Computed values

formula, space group, system, functional, atomic volume [Å^3/atom]
CrGa₄, Im-3m, -, HISS, 17.2
TiTaS, P4/nmm, -, r2SCAN+D3(BJ), 16.4
NaZnAsO₄, I-4, uniaxial strain ε = +2% along [100], DFT (LDA), 13.2
TiGeO₄, Cmmm, at 15 GPa, DFT (LDA), 9.2